the RPA on parting layers (on PBEsol's orbitals, with r²SCAN+rVV10's spacing and relaxation) predicts that Ca1 H6 N2 O6 P2 [P-3] has an ACFDT-RPA exfoliation energy E_exf of 94.4 meV Å⁻².

r²SCAN gives the (010) surface plane of Co1 Ni9 [Cmc2_1] (remark: on the CoNi side of (010), next to Co and Ni) a kinetic barrier to dissociative adsorption of H2O gas with the r2SCAN meta-GGA of 0.19 eV, a ΔE‡_diss(H2O*, r²SCAN) of 0.72 eV, a r2SCAN saddle-point energy for H2O dissociation of 0.19 eV and a final-state energy for H2O dissociation onto adjacent sites (r2SCAN) of -1.03 eV.

r²SCAN+U+rVV10 predicts that F4 Ti1 [I4_1/a] has a ρ of 3.27 g/cm3 and an energy above the convex hull of competing phases of 6 meV per atom. Measurements on F4 Ti1 (Pnma) find a density of 2.798 g/cm³ (293.7 K).

r²SCAN predicts that the (100) surface of Ga2AlP3 [Cmc21] has a specific surface energy of 0.8 J/m2.

r²SCAN+rVV10 gives Ca2ThF6 [P63/mmc] a calculated minimum direct band gap of 1.03 eV.

r²SCAN predicts that the (101) surface of NaCaBiMoO6 [P21] has an ionization energy of 6.2 eV.

r²SCAN+rVV10 gives ordered K0.5Na0.5AlTeS [P-1] a formation enthalpy of -1.2 eV/atom.

r²SCANh gives 3R-LaCuO2 a calculated energy band gap of 3.6 eV.